## ordered W₀.₅Mo₀.₅S₂ (P3̄m1)
r2SCAN+rVV10 results
shear elastic modulus: 41 GPa
Young's modulus E: 101 GPa

## Sr2BiCoTi2O9 (P-3m1)
r2SCAN+rVV10 results
shear elastic modulus: 102 GPa
Young's modulus E: 263 GPa

## LaAlN2 (P212121)
PBEsol results
shear elastic modulus: 57 GPa
Young's modulus E: 149 GPa

## RuP4 (P41212)
r2SCAN results
shear elastic modulus: 113 GPa
Young's modulus E: 273 GPa

## Ti₄C₃N (R3̄m)
r2SCAN results
shear elastic modulus: 211 GPa
Young's modulus E: 502 GPa

## CaCuO2 (P4/mmm)
r2SCAN+U results
shear elastic modulus: 74 GPa
Young's modulus E: 189 GPa

## Al₉Cu₂Co₃ (P6₃/mmc)
r2SCAN results
shear elastic modulus: 87 GPa
Young's modulus E: 213 GPa

## Zn₄Cu₂Li₃ (P3̄m1)
r2SCAN results
shear elastic modulus: 36 GPa
Young's modulus E: 94 GPa

## InIr₅Lu₂B₂ (Cmmm)
r2SCAN results
shear elastic modulus: 84 GPa
Young's modulus E: 221 GPa

## AlY₂Si (Amm2)
PBEsol results
shear elastic modulus: 54 GPa
Young's modulus E: 133 GPa

## Sr3LaP3 (R3c)
r2SCAN+rVV10 results
shear elastic modulus: 30 GPa
Young's modulus E: 75 GPa

## Sr3Ni2O6 (I4/mmm)
r2SCAN results
shear elastic modulus: 66 GPa
Young's modulus E: 168 GPa

## Be₂ZnSe₃ (P3m1)
r2SCAN+rVV10 results
shear elastic modulus: 44 GPa
Young's modulus E: 110 GPa

## CdSe (Pm3̄n)
r2SCAN results
shear elastic modulus: 9 GPa
Young's modulus E: 24 GPa
measured: CdSe (P63mc): shear modulus = 15.3 GPa, Young's modulus = 50 GPa

## HfB (Cmcm)
r2SCAN results
shear elastic modulus: 176 GPa
Young's modulus E: 410 GPa

## Be₂Si₃O₈ (C2)
r2SCAN results
shear elastic modulus: 54 GPa
Young's modulus E: 125 GPa